Simulation summary

* orthorhombic K₂O₁₁P₄ (Pba2, orthorhombic): DFT (r2SCAN) mass density 2.39 g cm⁻³, cohesion energy 5.02 eV per atom
* tetragonal KLaO₆Tc₂ (P4/mmm, tetragonal): r2SCAN+rVV10 mass density 6.33 g cm⁻³, ΔE vs. competing phases -90 meV per atom, cohesion energy 5.93 eV per atom